- ε′-FeH, (11-20) slab, 5.2 Å film: DFT-PBEsol surface energy 2.30 J m-2
- tetragonal Sn4GeTe5 [#79], (110) slab, 13.9 Å film: hybrid DFT (HSE06) surface energy 0.18 J m-2
- cubic KSrRhH6 [#216], (110) slab, 5.4 Å film: hybrid DFT (HSE06) surface energy 0.34 J m-2
- orthorhombic WPt2 [#71], (010) slab, 9.9 Å film: DFT-PBEsol surface energy 3.31 J m-2
- Rh4Ni5 [I4/mmm], (100) surface, 7.7 Å film: DFT-PBEsol surface energy 2.80 J m-2
- rhombohedral PdAuBi6 [#148], (11-20) slab, 7.0 Å film: r2SCAN+SOC (remark: doubtful: the cells may differ in a second way, such as a distortion that only some of them made, so their differences needn't come from the stated change) surface energy 0.35 J m-2
- LaAgPb [P63mc], (11-20) surface, 7.3 Å film: DFT (LDA) (remark: doubtful: it includes the strain energy of another functional's geometry) surface energy 1.17 J m-2
- orthorhombic LiSrBi [#62], (100) slab, 16.2 Å film: hybrid DFT (HSE06) (remark: doubtful: the cells may differ in a second way, such as a distortion that only some of them made, so their differences needn't come from the stated change) surface energy 0.78 J m-2
- orthorhombic LaZrCu [#63], (001) slab, 12.3 Å film: HISS (remark: doubtful: it includes the strain energy of another functional's geometry) surface energy 1.26 J m-2
- monoclinic Ba2Sr6Ca [#12], (100) slab, 12.5 Å film: DFT (r2SCAN) surface energy 0.42 J m-2
- MnPt3Cu [Cmcm], (010) surface, 9.2 Å film: hybrid DFT (HSE06) (remark: not the ground state; doubtful: it includes the strain energy of another functional's geometry) surface energy 1.71 J m-2
- rhombohedral Sc2In2S [#166], (11-20) slab, 8.7 Å film: DFT-PBEsol surface energy 0.98 J m-2
- monoclinic Co3PtNi2 [#12], (100) slab, 11.4 Å film: EAM (force field) surface energy 2.30 J m-2
- Ni3Cu2Ga [P-3m1], (11-20) surface, 7.9 Å film: PET-OMat-S (machine-learned potential) surface energy 1.69 J m-2
- trigonal CdCo2F6 [#162], (10-11) slab, 13.2 Å film: DFT-PBEsol surface energy 0.45 J m-2
- tetragonal MnPt4Ni5 [#83], (110) slab, 8.4 Å film: DFT-PBEsol surface energy 2.71 J m-2
- BaPdSiGe2 [I4mm], (100) surface, 4.5 Å film: hybrid DFT (HSE06) (remark: doubtful: it includes the strain energy of another functional's geometry) surface energy 0.76 J m-2
- orthorhombic Ti3Cr2N5 [#71], (001) slab, 21.9 Å film: DFT (r2SCAN) surface energy 2.76 J m-2
- NiCuAl2 [Fm-3m], (110) surface, 10.3 Å film: hybrid DFT (HSE06) (remark: doubtful: it includes the strain energy of another functional's geometry) surface energy 1.42 J m-2
- Pt4AgCu5 [P4/mmm], (101) surface, 5.4 Å film: optPBE-vdW (remark: doubtful: it includes the strain energy of another functional's geometry) surface energy 1.70 J m-2
- orthorhombic NbCo [#62], (001) slab, 5.0 Å film: DFT-PBEsol surface energy 2.60 J m-2
- CaNiAsN [P4/nmm], (100) surface, 7.3 Å film: r2SCAN+rVV10 surface energy 1.40 J m-2
- orthorhombic PtAl3 [#62], (100) slab, 13.7 Å film: mBEEF (remark: doubtful: it includes the strain energy of another functional's geometry) surface energy 1.69 J m-2
- orthorhombic CaBi2O4 [#43], (010) slab, 8.9 Å film: hybrid DFT (HSE06) (remark: doubtful: it includes the strain energy of another functional's geometry) surface energy 0.38 J m-2